Simulation summary

Crystal & Theory & E$_{v}$(film) - E$_{v}$(substrate) [eV] & E$_{c}$(film) - E$_{c}$(substrate) [eV] \\
\hline
Ba$_{2}$SnO$_{4}$(001)/SrS(100) interface & r2SCAN+rVV10 with HSE06 band edges & -1.35 & -0.342 \\